Formula, Space group, System, Functional, Volume [Å³ per atom]
MoNbSSe₃, P3m1, -1% axial strain in the [11̄00] direction, PBE+D3(BJ), 20